Computed values

MgCu4Ga in F-43m by r2SCAN -> single-crystal elastic constant C11 150 GPa, single-crystal elastic constant C12 102 GPa, single-crystal elastic constant C44 44.9 GPa